Calculations on neutral interstitial lutetium in LaY₂LuO₆ (#156) (30-atom cell, from the pure elements) with PBE (remark: doubtful: it includes the strain energy of another functional's geometry) yield an E_f of 4.60 eV.

Calculations on a neutral O vacancy (site 1 of 3) in GeSi2O6 (C2) (36-atom cell, from the pure elements) with SCAN (remark: doubtful: it includes the strain energy of another functional's geometry) yield an E_f of 4.38 eV.